Q: What does r2SCAN+rVV10 give for NaUBr<sub>6</sub> in C2/c?
A: The electron effective mass along a is 22 m_0 and the electron effective mass along the b axis is 29 m_0.

Task: estimate the r2SCAN+rVV10 result for C<sub>6</sub>H<sub>6</sub>CdN<sub>4</sub>O<sub>4</sub> in P-1.
Answer: electron effective mass in a direction tilted 5 degrees from the c axis 2.9 m_0, effective electron mass at 10° to the [110] direction 14 m_0 and effective electron mass at 10° to the [1−10] direction 28 m_0

Task: estimate the r2SCAN+rVV10 result for Sr<sub>3</sub>GeAs<sub>4</sub> in Pnma.
Answer: electron effective mass along the b axis 0.15 m_0, electron effective mass along a 4.2 m_0 and m<sub>e</sub>* along c 4.2 m_0

Q: What does r2SCAN+rVV10 give for C<sub>11</sub>H<sub>12</sub>N<sub>6</sub>O<sub>3</sub> in Cc?
A: The electron effective mass in a direction tilted 5 degrees from the c axis is 3.9 m_0, the electron effective mass along the b axis is 11 m_0 and the m<sub>e</sub>* (5° from a*) is 14 m_0.

Task: estimate the DFT (r2SCAN) result for RbBaPuO<sub>4</sub> in I4mm.
Answer: m<sub>e</sub>* (∥ ab) 6.0 m_0

Q: What does r2SCAN+U give for Na<sub>2</sub>CrCl<sub>2</sub>F<sub>2</sub> in P-1?
A: The effective electron mass at 17° to the [11−1] direction is 1.1 m_0, the effective electron mass at 18° to the [1−11] direction is 3.5 m_0 and the effective electron mass at 13° to the [1−1−1] direction is 21 m_0.

Q: What does DFT (r2SCAN) give for Er(ClO<sub>4</sub>)<sub>3</sub> in P6<sub>3</sub>/m?
A: The m<sub>e</sub>* (∥ ab) is 2.1 m_0 and the m<sub>e</sub>* along c is 0.67 m_0.

Q: What does r2SCAN+rVV10 give for C<sub>6</sub>H<sub>11</sub>O<sub>5</sub>N in P1?
A: The effective electron mass at 17° to the [1−10] direction is 3.5 m_0, the effective electron mass at 12° to the [10−1] direction is 6.0 m_0 and the effective electron mass at 16° to the [111] direction is 17 m_0.